[r²SCAN+D3(BJ)] monoclinic AgAuAsPO4 (Pm): ρ_calc = 6.499 g cm⁻³, mean NN distance = 1.764 Å, a-axis lattice constant = 5.371 Å, b = 2.819 Å, unit cell dimension c = 16.11 Å, lattice parameter β (conventional cell) = 95.99 deg
[DFT-HSE06] triclinic AuCoF6 (P-1): net spin moment = 0.50 μB/atom
[HSEsol] tetragonal Sc2CuGa2 (P4/mbm), neutral vacancy on the scandium sublattice, 30-atom host supercell: electronic DOS in a window of about ±0.4 eV centered on the Fermi energy = 0.537 states/eV per atom
[r²SCAN+D3(BJ)] monoclinic CrTe2I (C2/m), neutral vacancy on the chromium sublattice, 24-atom host supercell (remark: doubtful): computed HOMO-LUMO gap = 0.000 eV
[DFT-PBEsol] tetragonal AlSb (P42/mnm), (100) surface plane, thickness t = 15.0 Å: conduction band minimum below the vacuum level = 4.75 eV; vs experimental value: AlSb (zincblende, F-43m): electron affinity = 3.65 eV
[MACE-MPA-0 (machine-learned potential)] monoclinic Cu2Ti3O8 (C2/m), neutral vacancy on the titanium sublattice (site 2 of 2), 26-atom supercell, referenced to the pure elements (remark: not the ground state): formation energy = 11.85 eV
[PET-MAD-S 1.6 (machine-learned potential)] rock-salt ScS (Fm-3m), boron-on-sulfur substitution, 1-in-16 replacement: substitutional energy = 2.50 eV
[DFT-r2SCAN] SrGaAlSe4 (P4/nbm), (100) surface, 11.5 Å film: VBM depth below vacuum = 6.29 eV
[DFT (LDA)] cubic Sr8N4O (F-43m): computed minimum direct energy gap = 0.485 eV
[HISS+SOC] BaInAlTe4 (P4/nbm), (101) surface, 8.1 Å film: computed band-gap energy = 2.11 eV
[HSEsol] orthorhombic NbRuP (Pnma), (001) surface plane, thickness t = 10.7 Å: computed band-gap energy = 0.00 eV
[mTASK] tetragonal NiRu4 (I4/mmm): electronic DOS in a window of about ±0.4 eV centered on the Fermi energy = 1.058 states/eV per atom
[r²SCAN+D3(BJ)] tetragonal Cd4HgSe5 (I-4m2): me* = 0.06 m_0
[LAK] orthorhombic Rb2PdBr2ClI (Amm2): formation energy per atom = -1.53 eV per atom
[DFT-PBEsol] hexagonal Fe3Co7 (P-6m2) (remark: doubtful): electronic DOS in a window of about ±0.4 eV centered on the Fermi energy = 1.404 states/eV per atom, spin polarization around the Fermi energy = -7.59 %, largest single-site spin moment (m_max) = 1.620 Bohr magnetons
[MVS] tetragonal TaMoN (P4/nmm), arsenic-on-nitrogen substitution, 12.5% As doping: electronic DOS in a window of about ±0.4 eV centered on the Fermi energy = 0.244 states/eV per atom
[r²SCAN+rVV10] TlI-type TlBr: a-axis lattice constant = 4.313 Å, b = 12.24 Å, unit cell dimension c = 4.979 Å, ρ_calc = 7.182 g cm⁻³, mean NN distance = 3.120 Å, average spacing between neighboring layers = 6.121 Å; vs experimental value: TlBr (B2, Pm-3m): density = 7.557 g/cm³
[DFT-PBEsol] HfZrNb2Se6Te2 (Pm) (remark: doubtful: it includes the strain energy of another functional's geometry): mixing energy relative to HfNbSe3Te and ZrNbSe3Te in the Pm structure = 2.791 meV atom⁻¹
[r²SCAN+D3(BJ)] La2GeBr2 (P-3m1): computed largest Eg near the Fermi energy = 0.597 eV, computed HOMO-LUMO gap = 0.597 eV
[DFT-PBEsol] MoRhPt (I4mm), (110) surface, 7.7 Å film: workfunction = 4.99 eV
[DFT-r2SCAN] monoclinic Zr2InN (P21/m): electronic DOS in a window of about ±0.4 eV centered on the Fermi energy = 0.507 states/eV per atom
[DFT-PBEsol] monoclinic PbCd4S3Se2 (C2/m) (remark: doubtful: the k-points may have missed a band edge, or a crossing of bands): computed largest Eg near the Fermi energy = 0.329 eV, computed HOMO-LUMO gap = 0.329 eV
[DFT-r2SCAN] orthorhombic Sc6IrAg5 (Cmmm), (010) surface plane, thickness t = 7.1 Å: workfunction = 3.69 eV
[BEEF-vdW] monoclinic Sn4Si3Ge5 (Cm) (remark: doubtful: it includes the strain energy of another functional's geometry): formation energy per atom = 0.13 eV per atom
[DFT-r2SCAN] BaAu2SiSe4 (I222), (001) surface, 12.4 Å film: VBM depth below vacuum = 5.29 eV
[DFT-r2SCAN] orthorhombic Ba2GaSe (Cmcm): volume per atom = 37.2 Å³ per atom
[DFT-r2SCAN] rhombohedral Ni4ZnO8 (R-3m), cobalt-on-nickel substitution (site 1 of 2), 1-in-8 replacement (remark: not the ground state): a-axis lattice constant = 5.612 Å, unit cell dimension c = 14.67 Å, ⟨d⟩ from the doped site to its 6 NNs = 1.923 Å, ΔV_atom/V_atom = -1.921 %
[DFT-r2SCAN] trigonal TiSi2C3 (P3m1): a-axis lattice constant = 3.146 Å, unit cell dimension c = 7.865 Å
[DFT-r2SCAN] cubic MoW3 (Fm-3m): volume per atom = 15.8 Å³ per atom
[DFT-PBEsol] Sr2AuCu (P21/m), Na substituting for Sr (next to 3 Au and 4 Cu), 1 in 16: electronic DOS in a window of about ±0.4 eV centered on the Fermi energy = 0.500 states/eV per atom
[OFR2] V2NbTa2C5 (R-3m), N substituting for C (next to 3 Nb and 3 V), 1 in 20 (remark: doubtful: the cells may differ in a second way, such as a distortion that only some of them made, so their differences needn't come from the stated change): electronic DOS in a window of about ±0.4 eV centered on the Fermi energy = 0.387 states/eV per atom
[DFT-r2SCAN] HfTaNbC3 (P4mm), neutral Hf vacancy (site 1 of 2), 48-atom cell: mean outward displacement of first-shell atoms from the defect site = 0.056 Å, maximum atomic displacement in the host lattice = 0.115 Å